At the PBEsol level, B3 BeTe (+1.2% (110) biaxial strain) shows an energy relative to the unstrained cell of 2.343 meV/atom and a mean in-plane stress, positive in tension of 1.581 GPa.

At the PET-OMAD-S (machine-learned potential) level, cubic AlCTi₃ (Pm3̄m, no. 221) (-1.5% (001) biaxial strain) shows an energy relative to the unstrained cell of 7.257 meV/atom and a mean in-plane stress, positive in tension of -5.598 GPa.

According to MACE-MPA-0 (machine-learned potential), tetragonal BaCu₂Se₂ (I4/mmm, no. 139) (-1% (001) biaxial strain) has an energy relative to the unstrained cell of 1.090 meV/atom and a mean in-plane stress, positive in tension of -0.799 GPa.

According to PBE, AsGa (-0.5% uniaxial strain parallel to [110]) has an energy relative to the unstrained cell of 0.231 meV/atom and a uniaxial stress, positive in tension of -0.522 GPa.

According to GFN1-xTB (tight binding), 2H-CSi (+3% (0001) biaxial strain) has an energy relative to the unstrained cell of 29.41 meV/atom and a mean in-plane stress, positive in tension of 13.18 GPa.

At the MACE-MPA-0 (machine-learned potential) level, hexagonal Au₂Ba (P6/mmm, no. 191) ((101̄0) in-plane biaxial strain of +1%, no out-of-plane cell relaxation) shows an energy relative to the unstrained cell of 1.581 meV/atom and a mean in-plane stress, positive in tension of 0.838 GPa.

According to PBEsol, tetragonal Br₂CsF (P4/mmm, no. 123) (+2% (001) biaxial strain) has an energy relative to the unstrained cell of 2.221 meV/atom and a mean in-plane stress, positive in tension of 0.549 GPa.

According to Tersoff (force field), trigonal ordered Ge₀.₂₅Si₀.₇₅ (P3m1, no. 156) (-1.6% (0001) biaxial strain) has an energy relative to the unstrained cell of 7.011 meV/atom and a mean in-plane stress, positive in tension of -3.465 GPa.

According to MACE-MPA-0 (machine-learned potential), cubic AlB₃N₄ (P4̄3m, no. 215) ([110], [001] shear strain component = +2.25%) has an energy relative to the unstrained cell of 2.880 meV/atom and a shear stress of 5.812 GPa.

According to r²SCAN, trigonal Al₂GaNP₂ (P3m1, no. 156) (-0.75% (0001) biaxial strain) has an energy relative to the unstrained cell of 1.405 meV/atom and a mean in-plane stress, positive in tension of -1.728 GPa.

According to PET-OMat-S (machine-learned potential), HfSiC2 (P3m1) (+3% uniaxial strain along [1-100], other dimensions held) has an energy relative to the unstrained cell of 9.233 meV/atom and a uniaxial stress, positive in tension of 7.372 GPa.

According to PBEsol, trigonal ordered Mg₀.₅Zn₀.₅S₀.₅Se₀.₅ (P3m1, no. 156) ((0001) in-plane biaxial strain of -1.5%, no out-of-plane cell relaxation) has an energy relative to the unstrained cell of 5.147 meV/atom and a mean in-plane stress, positive in tension of -2.180 GPa.

According to PBEsol, Mg3Sb2 (P-3m1) (+3% biaxial strain in the (0001) plane, other dimensions held) has an energy relative to the unstrained cell of 15.52 meV/atom and a mean in-plane stress, positive in tension of 3.003 GPa.

According to PET-OMAD-S (machine-learned potential), tetragonal InN₃Sc₂ (I4/mmm, no. 139) (+2.4% axial strain along [001] at fixed cross-section) has an energy relative to the unstrained cell of 5.650 meV/atom and a uniaxial stress, positive in tension of 6.175 GPa.

At the MACE-MPA-0+D3(BJ) (machine-learned potential) level, trigonal ordered ZnS₀.₅Te₀.₅ (P3m1, no. 156) (-3% (0001) biaxial strain) shows an energy relative to the unstrained cell of 15.19 meV/atom and a mean in-plane stress, positive in tension of -3.542 GPa.

According to r²SCAN, fluorite-type AuGa₂ (+3% (001) biaxial strain) (remark: doubtful) has an energy relative to the unstrained cell of 9.046 meV/atom.

According to CHGNet 0.3.0 (machine-learned potential), B2 MgY (Pm3̄m, no. 221) (+1.6% uniaxial strain parallel to [110]) has an energy relative to the unstrained cell of 0.554 meV/atom and a uniaxial stress, positive in tension of 0.425 GPa.

According to rev-vdW-DF2, tetragonal AlBGa₂N₄ (P4̄2m, no. 111) (+0.75% (001) biaxial strain) has an energy relative to the unstrained cell of 1.025 meV/atom and a mean in-plane stress, positive in tension of 2.530 GPa.

At the r²SCAN level, dhcp Ag (-4.5% (0001) biaxial strain) (remark: doubtful) shows an energy relative to the unstrained cell of 53.22 meV/atom.

According to WC, β-Sn (I41/amd) (+0.8% biaxial strain in the (001) plane) (remark: doubtful) has an energy relative to the unstrained cell of 1.220 meV/atom.

At the PET-OMat-S (machine-learned potential) level, tetragonal Al₂As₂InN (I4̄m2, no. 119) ((001) in-plane biaxial strain of +2%, no out-of-plane cell relaxation) shows an energy relative to the unstrained cell of 8.882 meV/atom and a mean in-plane stress, positive in tension of 3.468 GPa.

According to PET-MAD-S 1.6 (machine-learned potential), blue gold (AuIn₂) (+1% (111) biaxial strain) has an energy relative to the unstrained cell of 1.028 meV/atom and a mean in-plane stress, positive in tension of 0.731 GPa.

At the PET-OMat-S (machine-learned potential) level, B1 LaSb (-1% (001) biaxial strain) shows an energy relative to the unstrained cell of 2.945 meV/atom and a mean in-plane stress, positive in tension of -1.392 GPa.

At the PBEsol level, trigonal AlGa₂N₃ (P3m1, no. 156) (+1% (0001) biaxial strain) shows an energy relative to the unstrained cell of 2.993 meV/atom and a mean in-plane stress, positive in tension of 4.417 GPa.